Computed values

Within DFT (PBEsol), Ga:Hf$_{0.5}$Zr$_{0.5}$O$_2$ in the antipolar Pbca phase, 12.5 cation% Ga, with compensating V_O on 3.12% of O sites (film constrained in plane to the (111) net of the polar phase, biaxially strained by 0%, own lowest-energy orientation, alloy modeled by one Hf$_{14}$Zr$_{14}$Ga$_4$O$_{62}$ SQS) (remark: not checked against measurements) is found to have a calculated band gap (counting any defect levels) of 3.82 eV.
Within DD-PBE0 on r2SCAN+rVV10 geometries, a perovskite-type BaTiO$_3$/BaSnO$_3$ superlattice with (111) interfaces (1 and 1 cation planes in turn, stress-free, space group Fm-3m) (remark: not checked against measurements) is found to have a calculated band gap of 4.73 eV.
Within HSE06 on r2SCAN+rVV10 geometries, layered hexagonal AlN with its layers held flat and As on 2.08% of the anion sites (Al$_{48}$N$_{47}$As supercell, cell shape and volume relaxed to zero stress) (remark: this method missed its lab check) is found to have a calculated band gap (counting any defect levels) of 4.18 eV.
the polar o-phase of ZrO$_2$ (Pca2₁) (lattice-matched to the polar phase's (011) plane under -3% biaxial strain, in its own preferred orientation by energy) was studied in HSE06 on r2SCAN+rVV10 geometries (remark: not checked against measurements), where its calculated band gap equals 5.56 eV.
polar orthorhombic (Pca21) Hf0.5Zr0.5O2 with Gd on 12.5% of the cation sites and compensating vacancies on 3.12% of the O sites ((111) film at +2% biaxial strain, one quasi-random Hf14Zr14Gd4O62 cell, lowest unconstrained path found for polarization reversal in 32 formula units) was studied in HSE06 on r2SCAN+rVV10 geometries (remark: the polar phase is strongly distorted; 4f levels left out), where its calculated band gap (at the transition state) equals 4.93 eV.
zinc blende AlN co-doped with 8.33% Mg and 8.33% Sn on the cation sites (relaxed lattice parameters and positions (zero stress), one Al$_{40}$Mg$_4$Sn$_4$N$_{48}$ SQS, no configurational averaging) was studied in DFT (PBEsol) (remark: the same calculation in HSE06 missed its lab check), where its calculated band gap (counting any defect levels) equals 2.10 eV.
Within r2SCAN+rVV10, Hf$_{0.5}$Zr$_{0.5}$O$_2$ (polar orthorhombic Pca2₁) doped with Ca on 6.25% of the cation sublattice and charge-balanced by vacancies on 3.12% of O sites (film constrained in plane to the (001) net of the polar phase, biaxially strained by +2%, own lowest-energy orientation, alloy modeled by one Hf$_{15}$Zr$_{15}$Ca$_2$O$_{62}$ SQS) (remark: not checked against measurements) is found to have a calculated band gap (counting any defect levels) of 3.96 eV.
layered hexagonal (held flat) ZnO with Li on 8.33% of the cation sites and Al on 8.33% of the cation sites (stress-free, one quasi-random Zn40Li4Al4O48 cell) was studied in r2SCAN+rVV10 (remark: the same calculation in HSE06 missed its lab check), where its calculated band gap (counting any defect levels) equals 1.47 eV.